RPBE//r²SCAN+rVV10 gives the etch step (*O)2SiF2 + HF(g) + HF(g) → (*O)SiF3 + *OH + HF(g) (HF breaking the Si-O back bond, with a second HF as the proton's relay; once the site has reacted with 1 HF) on α-quartz SiO2(10-10) with 7.6 vicinal silanols per nm² (1.31 nm² cell) (remark: not checked against measurements; a better way to the gas may need less) a desorption energy of the gaseous product of -0.10 eV.
r²SCAN+rVV10 gives the reaction Si-H* + SiH2(NMe2)2 → Si-SiH2(NMe2)* + HNMe2 (ligand exchange on a hydrogen-ended surface) on Si(100)-(2×1), with one H on each dimer atom (1.18 nm² cell) (remark: not checked against measurements; includes a rearrangement after desorption; the by-product is still bonded) a desorption energy of the gaseous product of -0.15 eV.
RPBE//r²SCAN+rVV10 predicts that the reaction O-H* + As(NMe2)3 → O-As(NMe2)2* + HNMe2 (first ligand exchange) on hydroxylated α-Al₂O₃ (0001) with a bridging OH density of 15.3 nm⁻² (in-plane supercell area of 1.37 nm²) (remark: not checked against measurements; includes a rearrangement after desorption) has a desorption energy of the gaseous product of -1.51 eV.
ωB97M-V//r²SCAN+rVV10 gives the etch step (*Ge)2(*GeH)Ge(SH) + H2O(g) + H2O(g) → (*Ge)(*GeH)Ge(OH)(SH) + *GeH + H2O(g) (H2O breaking the Ge-Ge back bond, with a second H2O as the proton's relay) on Ge(100)-(2×1) slab, one SH plus one H per dimer, every SH on the same row side (starting bond lengths at the Ge site: S 2.26, Ge 2.45, Ge 2.46, Ge 2.50 Å, 1.28 nm² cell) (remark: not checked against measurements; a better way to the gas may need less) a desorption energy of the gaseous product of 0.56 eV.